When the gas-phase dissociation AlMe2(dmae) → AlMe2 + dmae (dmae: 2-dimethylaminoethoxo) is calculated with PBE0-D3(BJ)//ωB97X-D3(BJ) (remark: not checked against measurements), the D_0 is 5.52 eV.
When an H atom (neighbours Ga at 1.69 Å (which has 4 O), Ga at 1.71 Å (4 O); nearest O at 2.48 and 2.50 Å) at interstitial H (charge -1; as H on metal; nearest metals Ga at 1.7 Å, Ga at 1.7 Å, Ga at 2.8 Å, Ga at 3.1 Å and Zn at 3.3 Å) in amorphous In-Ga-Zn oxide (In:Ga:Zn = 2:1:1) is calculated with r²SCAN (remark: such values missed their lab check, which had only other elements; a learned potential made the glass; usually not the lowest form at this charge), the ²H quadrupole coupling constant C_Q is 0.072 MHz and the asymmetry parameter of the nuclear quadrupole interaction is 0.30.
When cubic GaAs (gallium arsenide) (F-43m) (under uniaxial tension along [211], all other stress components relaxed) is calculated with r²SCAN, the volume change at 1% tensile strain is 0.6 %, the volume change at 2.5% tensile strain is 1.4 %, the volume change at 5% tensile strain is 2.9 %, the volume change at 7.5% tensile strain is 4.5 %, the volume change at 10% tensile strain is 6.1 % and the volume change at 12.5% tensile strain is 7.8 %.
When the reaction CH3C* → CH3* + C* on Si-terminated NbSi2(10-12) is calculated with r2SCAN+rVV10//rev-vdW-DF2 (remark: not checked against measurements), the ΔE of reaction with adsorbates at infinite separation is 0.33 eV.
We ran HSE06 (partly with r2SCAN force constants) + T-matrix and Boltzmann transport on Au on C's site in 3C-SiC (F-43m) (charge +3, no free-carrier scattering, 1e20 defects/cm³) (remark: the same calculation in r2SCAN missed its lab check on dopants that give free carriers; the defect's scattering is probably a little low; from a small supercell, whose images affect the defect strongly) and found that its κ_lat(200 K) is 186 W/(m·K), its κ_lat(400 K) is 140 W/(m·K) and its κ_lat(600 K) is 109 W/(m·K).
We ran transition-state theory on ωB97M-V//r2SCAN+rVV10 on H2 adsorbed on a full inhibitor layer of bis(dimethylamino)dimethylsilane (bound by SiMe2(NMe2)2 + H* → SiC4H12N* + C2H7N; 0.7 per nm²) on methylated a-SiO2 (SiOCH model) with 2.8 Si-CH3 and 1.4 OH per nm² (surface cell area 1.45 nm², p = 10 Pa) (remark: r2SCAN+rVV10 missed its lab check on layers' densities and losses; one patch of a glass that a learned potential made; the slab may have a lower form) and found that its base-10 logarithm of the equilibrium fractional coverage of the intact adsorbate at 250 °C, without reactions is -7.4.
When hexagonal BaSi2 (barium disilicide) (P6/mmm) (r2SCAN-relaxed structure) is calculated with r²SCAN (remark: the lattice has imaginary phonons at 295 K in one or more functionals), the average carrier speed at the Fermi level is 7.02 ×10⁵ m/s.
When Au_i in α-alumina is calculated with r²SCAN (remark: the spin is unsure; a lower state may be missing), the unpaired-electron count n_unp at a net charge of -1 is 0.0.
We ran rev-vdW-DF2 on Ru(CH3CH)Cp(CO)2 adsorbed on Ru(10-11) (remark: this method missed its lab check; some starts fell apart, so it may be short-lived) and found that its energy of formation from Ru(s), CH4(g), H2O(g) and H2(g) is 7.18 eV.
When hexagonal SrHgPb (P63mc) (r2SCAN-relaxed structure) is calculated with HSE06 + Boltzmann transport with a constant mean free path (remark: the same calculation in r2SCAN missed its lab check), the Hall carrier density at 295 K from the absolute value of the average Hall coefficient is 0.0738 ×10²² cm⁻³ and the Hall mobility per nm of mean free path at 295 K is 9.03 cm²/(V s).
We ran r2SCAN+rVV10//rev-vdW-DF2 on I adatom on Al/Sc-terminated Al3Sc(111) (remark: the same calculation in rev-vdW-DF2 missed its lab check on binding energies) and found that its ΔG_ads (harmonic approximation, 200 °C, 10 Pa) is -2.12 eV, its ΔG_ads (harmonic approximation, 300 °C, 10 Pa) is -1.92 eV and its ΔG_ads (harmonic approximation, 400 °C, 10 Pa) is -1.72 eV.
When tricarbonyl(2,3-dimethylbutadiene)ruthenium adsorbed on a-HfO2 with an OH site density of 6.7 sites/nm² (1.19 nm² periodic slab model) is calculated with transition-state theory on ωB97M-V//r2SCAN+rVV10 (remark: not checked against measurements; one patch of a glass that a learned potential made), the Arrhenius activation energy Ea,des for desorption of the intact molecule, T = 250 °C is 1.07 eV, the log10[k_des,mol (s⁻¹)] at 150 °C is 5.5, the log10[k_des,mol (s⁻¹)] at 250 °C is 8.0, the log10[k_des,mol (s⁻¹)] at 350 °C is 9.7 and the log10[k_des,mol (s⁻¹)] at 450 °C is 10.8.